| formula | case | theory | remark | highest occupied level of the slab (after the step, with any gaseous product gone, relative to vacuum) [eV] | lowest unoccupied level of the slab (after the step, with any gaseous product gone, relative to vacuum) [eV] | change in the cell's outward dipole (after the step, with any gaseous product gone, from the surface before the step) [e Å] |
|---|---|---|---|---|---|---|
| amorphous SiO2 with 4.1 OH per nm² | reaction (O)2Sn(NMe2)2* + H2O → (O)2Sn(NMe2)(OH)* + HNMe2 (co-reactant's ligand exchange; following O-H* + Sn(NMe2)4 → O-Sn(NMe2)3* + HNMe2 and then O-H* + O-Sn(NMe2)3* → (O)2Sn(NMe2)2* + HNMe2; the grafted Sn is bonded to two O of the surface), 1.45 nm² cell | r²SCAN+rVV10 | one patch of a glass that a learned potential made | -5.77 | -2.60 | -0.22 |